Calculated properties

fluorite-type CoSi2 in Fm-3m by DFT (r2SCAN) → DOS near E_F (about ±0.4 eV) 0.339 states/eV per atom
hexagonal CaPt3B in P-6m2, N atom occupying a B lattice site, 1 in every 6 substituted by hybrid DFT (HSE06) → ΔE_sub 5.37 eV
monoclinic I in C2, substitutional Se atom (site 3 of 4), 1 in every 24 substituted by r²SCAN0 (remark: doubtful) → calculated largest E_g near the Fermi energy 1.719 eV [lab value: undoped I (Cmce): band gap 1.3 eV]
rhombohedral MoAl5 in R-3c, Bi atom occupying a Mo lattice site, 1 in every 8 substituted by OFR2 → DOS near E_F (about ±0.4 eV) 0.361 states/eV per atom
SrGeOSe2 in P212121 by DD-r²SCANH → calculated largest E_g near the Fermi energy 4.325 eV, calculated electronic gap between occupied and empty levels 4.325 eV [lab value: band gap 3.16 eV (orthorhombic)]
(100) tetragonal K2PtH4 surface in P42/mnm, 8.3 Å thick by MS2 → CBM depth below vacuum 1.59 eV
NaIrS2 in P-3m1, (10-10) surface, 15.7 Å film by DFT (r2SCAN) → CBM depth below vacuum 4.18 eV
triclinic AuSb2S2 in P-1, Ni atom occupying an Au lattice site, 1 in every 6 substituted by rVV10 → lattice parameter a 3.928 angstrom, b 7.410 angstrom, cell parameter along the c axis 9.042 angstrom, average distance from the dopant site to its 6 nearest neighbors 2.609 angstrom, change in average atomic volume -1.431 %
orthorhombic Cu2GeSeTe2 in Cmc21, neutral antisite Ge on the Se sublattice, 36-site supercell, all Δμ = 0 relative to the elemental phases by PET-MAD-S 1.6 (machine-learned potential) → formation energy 0.94 eV
PdCu5Zn6 in Cmmm, neutral C interstitial, 36-atom cell, from the pure elements by DFT (PBEsol) → formation energy 2.83 eV
(100) tetragonal USbS surface in P4/nmm, 4.0 Å thick by DFT (PBEsol) → magnetization M 0.99 Bohr magnetons per atom
monoclinic In3Ga3AsSb5 in Cm, neutral interstitial In, 36 atoms/cell by hybrid DFT (HSE06) → DOS near E_F (about ±0.4 eV) 0.110 states/eV per atom